DFT-r2SCAN gives orthorhombic Ta$_{2}$O$_{5}$ (tantala) in #59 a density of 7.59 g/cm³, an energy above competing phases of 14 meV/atom and a cohesive energy of 7.38 eV/atom. Experiment gives Ta2O5 (rhombic) a cohesive energy of 7.1745 eV per atom (0 K). Experiment gives Ta2O5 (α, tetragonal) a density of 8.37 g/cm³.
DFT-r2SCAN predicts that Ca8In2O11 in P-1 has a density of 4.14 g/cm³, an energy above competing phases of 40 meV/atom and a cohesive energy of 5.37 eV/atom.
r²SCAN+rVV10 predicts that cubic MgTe (magnesium telluride) in #225 has a density of 4.84 g/cm³ and a cohesive energy of 3.13 eV/atom. As measured, MgTe (hexagonal, P63mc) has a density of 3.86 g/cm³. As measured, MgTe (phase not stated) has a cohesive energy of 571 kJ/mol (heats of formation).
DFT-r2SCAN gives hexagonal Hf$_{2}$InGeTe$_{2}$ in #194 a density of 8.56 g/cm³, an energy above competing phases of 47 meV/atom, a cohesive energy of 4.62 eV/atom and a states at Fermi level of 0.29 per eV per atom.
r²SCAN+rVV10 predicts that IrAsSe in P21 has a density of 10.88 g/cm³, an energy above competing phases of 19 meV/atom and a cohesive energy of 5.04 eV/atom. Measurements on IrAsSe (pyrite type, Pa-3) find a density of 10.97 g/cm³ (298 K, X-ray density).
DFT-r2SCAN gives monoclinic ordered BeGe$_{0.5}$Si$_{0.5}$N$_{2}$ in #7 a density of 4.13 g/cm³, an energy above competing phases of 3 meV/atom and a cohesive energy of 5.47 eV/atom.
DFT-r2SCAN gives tetragonal Na$_{13}$K$_{2}$ in #136 a density of 0.99 g/cm³, an energy above competing phases of 20 meV/atom, a cohesive energy of 1.03 eV/atom and a states at Fermi level of 0.47 per eV per atom.
DFT-r2SCAN predicts that tetragonal Pt$_{4}$NaSi$_{4}$ in #97 (non-spin-polarized) has a density of 9.40 g/cm³, a cohesive energy of 5.27 eV/atom and a states at Fermi level of 0.334 per eV per atom.
DFT-r2SCAN predicts that rhombohedral AlScZnO$_{4}$ in #160 has a density of 4.43 g/cm³, an energy above competing phases of 53 meV/atom and a cohesive energy of 5.93 eV/atom.
r²SCAN+rVV10 gives cubic BiSr$_{3}$O in #221 a density of 6.00 g/cm³, an energy above competing phases of 132 meV/atom, a cohesive energy of 3.94 eV/atom and a states at Fermi level of 0.51 per eV per atom.
DFT-r2SCAN predicts that Tl2Ca2Te3 in R-3m has a density of 5.98 g/cm³, an energy above competing phases of 19 meV/atom and a cohesive energy of 3.40 eV/atom.
DFT-r2SCAN gives orthorhombic Co$_{2}$ScSi in #63 a density of 5.83 g/cm³, an energy above competing phases of 80 meV/atom, a cohesive energy of 5.05 eV/atom and a states at Fermi level of 0.52 per eV per atom.